Calculated properties

At the r²SCAN0+SOC level, AsF3 (arsenic trifluoride) (Pna2_1, #33) (P = 1.5 GPa) shows a calculated energy band gap of 7.71 eV. According to TM, Ti2ZnN MAX phase (+2% biaxial strain parallel to (0001), zero out-of-plane strain) has a calculated energy band gap of 0.00 eV. At the DFT (r2SCAN) level, MoNb4N5 (P-6m2, #187) shows a calculated energy band gap of 0.00 eV. At the HSE06+D3 level, LaPtI (P-3m1) (+0.75% biaxial strain in the (0001) plane) shows a calculated energy band gap of 1.33 eV. According to DFT (r2SCAN), Sc2AsSe (P4/mmm, #123) has a calculated energy band gap of 0.00 eV. At the HSE06+D3 level, CO2 (carbon dioxide) (Pa-3, #205) shows a calculated energy band gap of 8.57 eV. At the WC level, ZrGe (Cmcm) shows a calculated energy band gap of 0.00 eV. Measurements on ZrGe (Pnma) find a band gap of 0 eV (metallic, no gap). According to optB88-vdW, MoW2N6 (C222) has a calculated energy band gap of 0.68 eV. According to hybrid DFT (HSE06), NbIrPb (F-43m) has a calculated energy band gap of 1.42 eV. According to DD-r²SCANH, Bi4Sb2S3 (P-3m1, #164) (+2.25% biaxial strain parallel to (0001), zero out-of-plane strain) has a calculated energy band gap of 0.66 eV. According to DFT (r2SCAN), WP4 (C2/c, #15) has a calculated energy band gap of 0.00 eV. According to HISS, Sc3Pt2Zn (P4/mmm, #123) has a calculated energy band gap of 0.00 eV. At the hybrid DFT (HSE06) level, Pt4AlGa3Ge4 (P-43m, #215) (+2% [001] uniaxial strain) shows a calculated energy band gap of 0.00 eV. At the vdW-DF2 level, LiI (P-3m1) (+1% uniaxial strain along [1-100], other dimensions held) shows a calculated energy band gap of 3.82 eV. Experiment gives unstrained LiI (Fm-3m) a band gap of 6.0 eV. According to vdW-DF2, Cd5ZnS5Se (P3m1, #156) has a calculated energy band gap of 1.20 eV. According to DFT-PBEsol, ordered Cd0.75Hg0.25Te (P-43m, #215) has a calculated energy band gap of 0.25 eV. Experimentally, Cd0.75Hg0.25Te (alloy, F-43m) has an optical gap of 1.15 eV (film, electrodeposited as x = 0.72, annealed at 300 C with Hg loss, optical absorption).